DD-RSH-CAM predicts that hydrogen at an interstitial site in sodalite-type Mg4P6N12S has a (−1/+1) level relative to the valence band maximum of 4.90 eV and a (−1/+1) level's depth below the conduction band minimum of 2.66 eV.

DFT-HSE06 gives a native fluorine interstitial in platinum fluoride PtF4 [Fdd2] a (−1/0) level relative to the valence band maximum of 1.64 eV and a (−1/0) level's depth below the conduction band minimum of 1.79 eV.

DFT-r2SCAN gives the (10-2) surface of La3AsO3 [C2/m] (ending in LaO3 over La) a direction-averaged surface stress (tensile positive) of 1.6 N/m.

DFT-r2SCAN predicts that the (001) face of magnesium zinc nitride Mg2ZnN2 [I4/mmm] (Mg termination above N, from the bulk band edges) has an E_vac − E_VBM of 2.98 eV.